## amorphous InGaZnO4 of low density (5.24 g/cm³), O atom (bonded to 2 Ga and 2 Zn at 1.85 to 2.13 Å), defect-free, quenched sample 4
r2SCAN results
remark: such values missed their lab check; a learned potential made the glass
¹⁷O NMR quadrupolar coupling parameter C_Q: 3.22 MHz
quadrupolar asymmetry: 0.26